Calculated properties

According to PBE+D3(BJ), As$_{2}$OTe$_{2}$ (space group P4/nmm, No. 129) (at 4 GPa) (remark: doubtful) has an average DOS within approximately ±0.2 eV of the Fermi level of 0.138 states/eV per atom.

At the PET-OMat-S (machine-learned potential) level, InGaAlN$_{3}$ (space group Cm, No. 8) (-0.5% biaxial strain in the (001) plane) shows an average volume per atom of 12.6 A^3/atom.

According to rVV10+SOC, ThAu (space group Cmcm, No. 63) has an average DOS within approximately ±0.2 eV of the Fermi level of 1.087 states/eV per atom and a Fermi-surface average of v$_{F}$ of 2.949 10⁵ m/s.

According to r²SCAN, cubic perovskite BaMoO$_{3}$ (space group Pm-3m, No. 221) has an average DOS within approximately ±0.2 eV of the Fermi level of 0.379 states/eV per atom, a Voigt–Reuss–Hill shear modulus of 93.44 GPa, an E$_{Hill}$ of 241.6 GPa, an elastic modulus C$_{11}$ of 319.6 GPa, an elastic modulus C$_{12}$ of 131.7 GPa and an elastic modulus C$_{44}$ of 93.13 GPa. In experiments on it, the shear modulus is 94 GPa (cubic perovskite).

According to PW91, InNbO$_{4}$ (space group Cmmm, No. 65) has a calculated minimum vertical band gap of 1.985 eV.

At the GGA-PBE level, AgInSeS (space group I2$_{1}$2$_{1}$2$_{1}$, No. 24) (+1% biaxial strain in the (010) plane) shows an a-axis length of 6.051 angstrom, a lattice constant b of 6.021 angstrom, a unit cell dimension c of 11.92 angstrom, a crystal density of 5.104 g/cm³, an average nearest-neighbour interatomic distance of 2.566 angstrom and a minimum distance from S to its nearest neighbors of 2.534 angstrom.

At the GGA-PBEsol level, Fe$_{3}$Co$_{2}$Pt (space group Cmmm, No. 65) shows a magnetic moment of 2.03 μ_B/atom.

At the GGA-PBE level, ZrSiC$_{2}$ (space group P6$_{3}$mc, No. 186) shows an electron band mass of 0.49 m_e.

According to GGA-PBEsol, Mn$_{2}$FeNi$_{3}$ (space group Pmmm, No. 47) has an average DOS within approximately ±0.2 eV of the Fermi level of 1.251 states/eV per atom, a spin polarisation near the Fermi level of 33.25 % and a largest local spin magnetic moment μ$_{spin}$ of 2.334 μ_B.

At the TPSS level, InSbS$_{3}$ (space group R3m, No. 160) (remark: doubtful: it includes the strain energy of another functional's geometry) shows a formation enthalpy of -0.39 eV per atom.

At the PET-OMat-S (machine-learned potential) level, KAgCl$_{2}$ (space group P4/mmm, No. 123) shows a lowest zone-center optical phonon frequency (negative if imaginary) of -66.01 cm⁻¹.

According to MACE-MPA-0 (machine-learned potential), Hf$_{2}$ZrNbN$_{4}$ (space group Pmm2, No. 25) has a Voigt–Reuss–Hill shear modulus of 109.8 GPa, an E$_{Hill}$ of 289.9 GPa, a ν$_{H}$ of 0.320, a polycrystalline longitudinal elastic wave velocity v$_{l}$ of 6.258 km/s, an aggregate shear-wave velocity V$_{S}$ of 3.218 km/s and a θ$_{D}$^el of 472.8 K.

According to GGA-PBE, MoAg (space group P-6m2, No. 187) has an average volume per atom of 16.7 A^3/atom.

According to PET-OMAD-S (machine-learned potential), Ca$_{6}$PSbCl$_{6}$ (space group P4/mmm, No. 123) has a Voigt–Reuss–Hill shear modulus of 25.19 GPa, an E$_{Hill}$ of 62.07 GPa, an elastic modulus C$_{11}$ of 92.38 GPa, an elastic modulus C$_{12}$ of 11.65 GPa, an elastic modulus C$_{13}$ of 11.78 GPa and an elastic modulus C$_{33}$ of 92.15 GPa.

According to GGA-PBEsol, high quartz (SiO$_{2}$) (+3% uniaxial strain along [0001]) has an electron band mass of 0.51 m_e. Measurements on SiO2 (amorphous) find an electron mass of 0.5 m_e (film, tunnelling effective mass, thermally grown thin oxide, Fowler-Nordheim tunnelling).

According to SevenNet-l3i5 (machine-learned potential), CdGa$_{2}$GeN$_{4}$ (space group I-4, No. 82) (-1.5% biaxial strain in the (001) plane) has an average volume per atom of 12.5 A^3/atom.